When a surface Co atom (bonded to 2 H and 7 Si; 0.3 Å below the adsorbate-free surface's top heavy atom) beside reacted H2 (split into 2 × H (on Co and Si)) on pristine CoSi₂(111) terminated by a complete Si–Co–Si triple layer (adsorption density 0.91 nm⁻²) is calculated with r2SCAN ΔSCF on r2SCAN+rVV10 geometries (remark: its lab check passed, but had no case like this; its calibration, in a metal, may not carry over; other products may be lower), the Co 2p3/2 binding energy (referenced to the Fermi level, calibrated to one measured line) is 778.64 eV.